{"compound": "TiAlO3 (titanium aluminum oxide)", "space_group": "R-3", "system": "ε_biax = +1% in the (0001) plane", "method": "mBEEF", "net moment [μB per atom]": 0.20}
{"compound": "Pt-Ni-Cu compound Pt2NiCu5", "space_group": "C2/m", "method": "EAM (force field)", "lowest optical phonon at the zone centre (negative if imaginary) [cm⁻¹]": -74.48}